First-principles data

Sr4NbSnTi2O12 [I4/mmm, no. 139] by DFT-LDA (remark: doubtful: the cell and its end members may not have kept one structure) => excess enthalpy over a mechanical mixture of P4/mmm Sr2NbTiO6 and P4/mmm Sr2SnTiO6 9.234 meV per atom